Computed values

When the (001) surface of LaIrZn [Pnma] (12.3 Å film) is calculated with optB88-vdW (remark: doubtful: it includes the strain energy of another functional's geometry), the E_surf is 1.31 J m⁻².

We ran HSE06 on the (1 1 0) face of Ba₃Ga₂ [C2/c] (thickness t = 12.3 Å) (remark: doubtful: it includes the strain energy of another functional's geometry) and found that its E_surf is 0.38 J m⁻².

We ran PET-OMAD-S (machine-learned potential) on the (0 1 0) face of Ca₂CuGe₂ [C2/m] (thickness t = 8.6 Å) and found that its E_surf is 0.99 J m⁻².

When the (0 1 0) face of ScNbO₄ [C2/c] (thickness t = 5.2 Å) is calculated with r2SCAN+D3(BJ)-ATM (remark: doubtful: the cells may differ in a second way, such as a distortion that only some of them made, so their differences needn't come from the stated change), the E_surf is 1.25 J m⁻².

We ran HSE06 on the (1 1 0) face of CuAl₈ [I4/mmm] (thickness t = 11.9 Å) (remark: doubtful: it includes the strain energy of another functional's geometry) and found that its E_surf is 1.03 J m⁻².

When the (0 1 0) face of Ta₂Mo₂C₃ [C2/m] (thickness t = 6.2 Å) is calculated with r²SCAN, the E_surf is 3.38 J m⁻².

We ran optPBE-vdW on the (101̄0) face of La₃NiIn₃Ge₂ [P6̄2m] (thickness t = 19.4 Å) (remark: doubtful: it includes the strain energy of another functional's geometry) and found that its E_surf is 0.88 J m⁻².

When the (1 1 0) face of Rh₇In₃ [C2/m] (thickness t = 7.7 Å) is calculated with r2SCAN+D3(BJ)+SOC (remark: doubtful: it includes the strain energy of another functional's geometry), the E_surf is 2.29 J m⁻².

When the (0 0 1) face of ZnVO₃ [Pnma] (thickness t = 10.1 Å) is calculated with PBEsol, the E_surf is 1.05 J m⁻².

We ran PBEsol on the (0 1 0) face of RbHgF₂Br [P2₁/m] (thickness t = 9.7 Å) and found that its E_surf is 0.13 J m⁻².

We ran HSE06 on the (1 0 0) face of BaAl₂S₄ [P4/nbm] (thickness t = 15.3 Å) and found that its E_surf is 0.22 J m⁻².

We ran SG4 on the (1 0 0) face of Pb₃CdS₄ [Imm2] (thickness t = 8.1 Å) (remark: doubtful: it includes the strain energy of another functional's geometry) and found that its E_surf is 0.29 J m⁻².